First-principles data

Crystal; Space group; Theory; Result
Pt3RuCa2Ge4; P-4m2; r2SCAN; "average Bader volume per Ca atom 13.4 Å^3; average Bader volume per Ru atom 19.7 Å^3; average Bader volume per Pt atom 24.4 Å^3; average Bader volume per Ge atom 16.1 Å^3"
Sn2PtOsNb2; I-42d; r2SCAN; "average Bader volume per Nb atom 15.4 Å^3; average Bader volume per Os atom 24.3 Å^3; average Bader volume per Pt atom 24.9 Å^3; average Bader volume per Sn atom 20.4 Å^3"
VRh2Pt3; Fddd; r2SCAN; "average Bader volume per V atom 9.2 Å^3; average Bader volume per Rh atom 14.0 Å^3; average Bader volume per Pt atom 16.4 Å^3"
Zr5Au3; P63/mcm; r2SCAN; "average Bader volume per Zr atom 16.7 Å^3; average Bader volume per Au atom 27.7 Å^3"
CuRa2Ge2O7; P-42_1m; r2SCAN+U; "average Bader volume per Ra atom 29.0 Å^3; average Bader volume per Cu atom 12.5 Å^3; average Bader volume per Ge atom 8.4 Å^3; average Bader volume per O atom 16.6 Å^3"
SrVO3; P-1; r2SCAN+U; "average Bader volume per Sr atom 17.7 Å^3; average Bader volume per V atom 7.6 Å^3; average Bader volume per O atom 15.6 Å^3"
C12H8N4O9; P-1; r2SCAN+rVV10; "average Bader volume per C atom 9.0 Å^3; average Bader volume per H atom 4.2 Å^3; average Bader volume per O atom 16.2 Å^3; average Bader volume per N atom 8.7 Å^3"
Nb2BiCsO7; Pmc2_1; r2SCAN; "average Bader volume per Cs atom 33.2 Å^3; average Bader volume per Bi atom 17.0 Å^3; average Bader volume per Nb atom 9.6 Å^3; average Bader volume per O atom 14.6 Å^3"
Cs2SiH4F2; C2/m; r2SCAN; "average Bader volume per Cs atom 34.8 Å^3; average Bader volume per Si atom 3.7 Å^3; average Bader volume per H atom 11.7 Å^3; average Bader volume per F atom 15.2 Å^3"
AlIrRhY2; Imm2; r2SCAN; "average Bader volume per Y atom 15.4 Å^3; average Bader volume per Rh atom 27.6 Å^3; average Bader volume per Ir atom 31.4 Å^3; average Bader volume per Al atom 10.7 Å^3"
GeSe2O6; P2_1/c; r2SCAN; "average Bader volume per Ge atom 6.0 Å^3; average Bader volume per Se atom 15.5 Å^3; average Bader volume per O atom 14.9 Å^3"
FeZr3; Pnma; r2SCAN; "average Bader volume per Zr atom 19.6 Å^3; average Bader volume per Fe atom 22.0 Å^3"